Calculated properties

formula	symmetry	case	method	remark	result
a Si dangling bond (backed by two C and one O) near the interface of SiO2 on 3C-SiC(001)	-	0.8 Å into the 3C-SiC from interface 2	DFT-r2SCAN	one site in one model; one charge is only metastable; the same calculation in HSE06 failed its lab check	transition level above valence band of 3C-SiC (0/-1) 2.57 eV
NF<sub>3</sub> on fluorinated cubic bixbyite In<sub>2</sub>O<sub>3</sub>(111) with F_br at 3.4 nm⁻²	-	molecular adsorbate, areal density 0.56 nm⁻²	r2SCAN+rVV10	at best metastable, as a reacted form is lower in r2SCAN+rVV10	net charge of the adsorbed species by Bader partitioning 0.00 e; change in vacuum level on adsorption -0.15 eV
splitting of surface-bound Si<sub>3</sub>H<sub>8</sub> into surface-bound SiH<sub>3</sub>SiH<sub>2</sub>SiH<sub>2</sub> and H on the Ni/Si-terminated (111) face of NiSi already carrying 2.6 PF<sub>3</sub> adsorbates per square nanometer	-	surface cell area 1.16 nm²	harmonic transition-state theory on optB88-vdW//rev-vdW-DF2	the same calculation in rev-vdW-DF2 missed its lab check on clean surfaces' barriers	log10 of the reverse rate coefficient in s⁻¹ per surface site at 300 °C, for unit coverages of the reacting species 0.0
wurtzite ZnO with Na on 25% of the cation sites and In on 25% of the cation sites	-	stress-free, one quasi-random Zn24Na12In12O48 cell, single domain	r2SCAN+rVV10	this method missed its lab check; functionals disagree widely	d<sub>33</sub>,f of a substrate-clamped film along the c axis 28.22 pm/V
amorphous In-Ga-Zn oxide (In:Ga:Zn = 1:4:1)	-	O atom (neighbours Ga at 1.83 Å (which has 4 O), Ga at 1.88 Å (5 O), Ga at 1.95 Å (5 O)), defect-free, quenched sample 4, 1 eV broadening, energy scale calibrated to ZnO's measured peak	r2SCAN with half a core hole	such values missed their lab check; a learned potential made the glass	onset energy of the oxygen K-edge NEXAFS spectrum at the 0.25 Mb level 532.56 eV; spectral centroid E<sub>c</sub> of the oxygen K-edge absorption in the range 528 to 548 eV 539.87 eV; X-ray absorption peak energy E<sub>p</sub> (O K edge, 1st of 2 peaks) 534.3 eV; hν at the 2nd of 2 O K-edge absorption maxima 541.2 eV
germanium (100)-(2×1) with a single hydrogen on each dimer atom	-	etch step Br(g) → Br (on its neighbour Ge), with none of the surface's bonds parted (the first reaction of Br• near the Ge-Ge back bond of (*Ge)GeBr3; once the site has reacted with 2 HBr), 1.28 nm² surface cell	RPBE//r2SCAN+rVV10	r2SCAN+rVV10 missed its lab check on barriers; a barrierless path may exist; a lower path may exist; another bond may react more easily; its electronic state is in doubt; semilocal DFT tends to lower or remove radicals' barriers; the etchant has already bound at the start; the saddle may be that of another motion; without the halogen atom's spin-orbit coupling	E<sub>TS</sub> relative to the separated reactants -0.21 eV
ferroelectric Pca2_1 HfO<sub>2</sub>(001) film sandwiched between C-terminated TaC(111) electrodes under short-circuit conditions	-	8 cation planes thick, rock-salt TaC strained to fit the film, single domain, polarization counted from cubic fluorite	TASK on r2SCAN+rVV10 geometries	the same calculation in HSE06 missed its lab check; an electrode reconstructed; an interface reacted	hole barrier Φ<sub>h</sub> at the interface with positive bound polarization charge 1.87 eV
Au(111) clean surface	-	reaction SiH4 → SiH3* + H* (dissociative adsorption), 1.16 nm² surface cell	transition-state theory on r2SCAN+rVV10	this method missed its lab check on barriers	common logarithm of the barrier-crossing frequency per free site, in s⁻¹, from the gas at 1 Torr and 100 °C 3.0; common logarithm of the barrier-crossing frequency per free site, in s⁻¹, from the gas at 1 Torr and 200 °C 3.0; common logarithm of the barrier-crossing frequency per free site, in s⁻¹, from the gas at 1 Torr and 300 °C 3.0; common logarithm of the barrier-crossing frequency per free site, in s⁻¹, from the gas at 1 Torr and 400 °C 3.1; log10 of the rate constant in s⁻¹ from the adsorbed state at 100 °C 7.7; log10 of the rate constant in s⁻¹ from the adsorbed state at 200 °C 8.4
monoclinic gallium oxide	-	substitutional sodium on the gallium site, 6-coordinate Ga site, mean Ga–O bond length 2.00 Å, spin-only moments 0 μB (charge 0) and 1 μB (charge -1)	HISS	a lower electronic state was found; from an extrapolated curve; such values missed their lab check	lattice relaxation energy in charge state -1, starting from the relaxed structure of charge state 0 5.09 eV
In-Ga-O in the amorphous phase (In:Ga at. ratio 3:1)	-	O atom (neighbours In at 2.03 Å (which has 4 O), In at 2.10 Å (6 O), In at 2.20 Å (5 O); 2.63 Å from the defect) at an O vacancy holding two H (charge 0; as two H on metals; the missing O was bonded to 3 In and 1 Ga; nearest metals Ga at 2.1 Å, In at 2.2 Å, In at 2.2 Å, In at 2.3 Å and In at 3.6 Å)	DFT-r2SCAN	such values missed their lab check; a learned potential made the glass	C_Q (e²qQ/h) of ¹⁷O 5.60 MHz; electric-field-gradient (EFG) asymmetry η 0.58
the transition state in the aqueous oxidation of the Si-H bond of SiH3-H by H2O2 with HF	-	3 further explicit waters, etchant at 1 mol/L, its parts already together, one-step oxidation; at this point: Si-O forms, H-O forms, Si-H breaks, O-O breaks and 4 H transfers	ωB97M-V/SMD//B3LYP-D4	-	Si-H WBO (bond to leaving group) 0.69; IAO charge on the central Si atom 0.74 e; IAO charge on the leaving H -0.14 e; Wiberg bond order (WBO) of the forming silicon–oxygen bond 0.40
ZrC	Fm-3m	Na migration by the vacancy mechanism, on Zr's site, paired with a vacancy of Zr	optB86b-vdW on r2SCAN geometries	the same calculation in r2SCAN missed its lab check	activation energy of diffusion at a fixed vacancy concentration 2.67 eV